According to PBEsol+D3(BJ), indium incorporated on the mercury sublattice (site 4 of 4) in Hg$_3$Se$_2$Te [No. 25] (1 in 12) (remark: doubtful) has a substitution energy E$_{sub}$ of -0.4 eV. At the HSE06 level, the Pd$_6$NiIn$_5$ (001) surface [No. 71] (6.5 Å film) (remark: doubtful: it includes the strain energy of another functional's geometry) shows a specific surface energy of 0.8 J/m2.